Calculated properties

## ZrOTe (space group P2_13)
GGA-PBE results
energy of formation: -2.0 eV/atom

## Ni4CoFe3B4 (space group Amm2)
PET-OMat-S (machine-learned potential) results
energy of formation: -0.3 eV/atom